Calculated properties

compound & space group & case & theory & net spin moment [μB per atom] \\
\hline
InMn2Rh3 & P4/mmm, no. 123 & - & LDA (VWN) & 1.4 \\
KSmO2 & R-3m & +2.25% uniaxial strain along [11-20] & DFT-r2SCAN & 1.2 \\
Fe3N2 & I4/mmm, no. 139 & FM & vdW-DF & 1.5 \\
CuMoFe2Pt4 & P4/mmm, no. 123 & -0.75% (001) biaxial strain & TM & 0.9 \\